Simulation summary

With r²SCAN, we obtain for CaAg2Si2(110) surface in P4/nmm an E_surf of 0.84 J m⁻².
Calculations on Li2CuVSe4 in P-42m with r²SCAN yield a compression modulus of 16 GPa.
With r²SCAN, we obtain for cubic CuSe2 a spread of the SC gap Δ(k) over the FS (r2SCAN, incl. any SOC correction) of 28 %, a defect-free London length λL calculated with r2SCAN, including the spin-orbit correction if any of 66 nm, a clean-limit coherence length (r2SCAN, with any SOC correction) of 178 nm, a r2SCAN λ⟨ω²⟩ with spin-orbit correction where applied of 120 meV² and a logarithmically averaged phonon energy ħω_log of 11.4 meV.
With ensemble Monte Carlo (on r2SCAN's valleys corrected by HSE06, with an input set by hand), we obtain for ZnBeS2 in Cm (bands: hse06, direction: fastest, kelvin: 300, field: 100, length: 50, mass: 0.23, alpha: 1.16) (remark: with an input chosen by hand) a peak electron drift velocity of 1.55 10⁷ cm/s, an E-field to attain 90% of max. electron velocity of 130 kV/cm, a (v_peak − vd(2E_peak))/v_peak for electrons of 14 %, an electron drift velocity at 100 kV/cm of 1.27 10⁷ cm/s, an average carrier energy for electrons under a 100 kV/cm applied field of 0.077 eV and an average electron velocity over the first 50 nm at 100 kV/cm of 1.20 10⁷ cm/s.
With r²SCAN, we obtain for Cs2HfWB2O9 in C2221 a magnetic moment per atom of 0.00 μB per atom.
With r²SCAN, we obtain for the (111) surface of ZnAs in Pbca an E_surf of 0.53 J m⁻².
Calculations on YSnGeSi6O in R-3m with r²SCAN yield a mass density of 3.74 g/cm3, a decomposition energy (negative if stable) of 69 meV per atom, a cohesive energy of 4.86 eV/atom and a density of states at the Fermi energy of 0.05 per eV per atom.
Calculations on BaCa2P2(10-11) surface in P-3m1 with r2SCAN+rVV10 yield an ionization energy of 3.39 eV.
Calculations on ScBeAsS in P3m1 (temperature: 300, grain: 20) with r2SCAN+rVV10 yield a LTC in the direction of easiest heat flow at 300 K from the phonon Boltzmann equation at the r2SCAN level of 19.33 W/mK, an average LTC at 300 K excluding isotope scattering, from r2SCAN Boltzmann transport calculations of 18.60 W/mK, a 4ph scattering rate Γ_4ph normalised by the total rate for heat-carrying modes at 300 K (BTE with r2SCAN force constants) of 6.4 %, a mean free path above which phonons carry half of the heat at 300 K (Boltzmann transport, r²SCAN) of 65.4 nm, a phononic thermal conductivity κph parallel to the crystallographic a axis at 300 K from the BTE at the r2SCAN level of 19.33 W/mK and a BTE-calculated b-direction phonon thermal conductivity κph at 300 K in r2SCAN of 19.33 W/mK.
Calculations on Cs2SnTe3 in P-1 with HSE06 yield a calculated smallest direct band-gap energy Eg,dir of 1.99 eV, a calculated SOC-corrected band gap of 1.78 eV, a mass density of 4.20 g/cm3 and a decomposition energy (negative if stable) of -12 meV per atom.
With r²SCAN, we obtain for ZnInGaGeN4(100) surface in I-4 an E_surf of 1.75 J m⁻².
With r²SCAN, we obtain for Al5SiAs4 in I-4 an average volume per atom of 23.1 Å3/atom.
Calculations on HfTaAl6 in I4mm with r²SCAN yield a minimum plasma frequency over all directions of 3.57 eV, a largest plasma energy ħω_p along any direction of 4.95 eV, a plasma frequency along the a axis of 4.95 eV, an intraband plasma frequency for b-axis polarisation of 4.95 eV, a c-axis plasma frequency of 3.57 eV and an RMS Fermi velocity vF,rms of 6.42 10⁵ m/s.
Calculations on BaLaY3Ge3O13 in P63 (temperature: 300) with Boltzmann equation in PET-MAD, on a structure that the potential relaxed and DFT didn't yield an average κL at 300 K (MLIP, BTE) of 1.03 W/mK, a lattice thermal conductivity along the most conductive direction at 300 K from the Boltzmann transport equation with a machine-learned potential of 1.23 W/mK, a phonon thermal conductivity κph in the direction where it is lowest, from the Boltzmann equation with an ML potential at 300 K of 0.93 W/mK, a ratio of maximum to minimum directional lattice thermal conductivity at 300 K from the Boltzmann transport equation with a machine learning interatomic potential of 1.32, an average isotopically pure lattice thermal conductivity at 300 K (BTE, machine-learning potential) of 1.03 W/mK and an avg. phonon linewidth/frequency (300 K, BTE, ML potential) of 3.77 %.
Calculations on Ga6GeAs4Se5 in C2 with r2SCAN+rVV10 yield a formation energy from the elements of -0.47 eV/atom.
Calculations on Pd5GeSb in P4/mmm with vdW-DF-cx yield an average volume per atom of 16.0 Å3/atom.
Calculations on MgCd3Te8 in R-3 with r2SCAN+rVV10 yield a formation energy from the elements of -0.41 eV/atom.
With HSE06, we obtain for AuS in P21/c a calculated band gap Eg of 1.36 eV.
Calculations on LiSr9Zn4Sb9 in Pmc21 (without spin polarization) with r2SCAN+rVV10 yield a mass density of 5.12 g/cm3 and a cohesive energy of 3.23 eV/atom.
With Boltzmann equation in r2SCAN, we obtain for Cs2Cr3Te4 in C2/c (temperature: 600) a r2SCAN Boltzmann-equation mean phonon linewidth relative to frequency at 600 K of 7.34 %.
Calculations on GaAsSe in P-3m1 with r2SCAN+rVV10 yield a formation energy from the elements of -0.44 eV/atom.
With HSE06, of the electrons alone, at long wavelengths, we obtain for LiLu2O2(BO3) in Pbam a n of 1.792 and a birefringence of 0.005.
Calculations on Tl4TiO4 in Pnma with r2SCAN+rVV10 yield a formation energy from the elements of -1.58 eV/atom.
With r2SCAN, of the electrons alone, at long wavelengths, we obtain for ScAlTiO5 in Pnma a birefringence of 0.018 and a n of 2.030.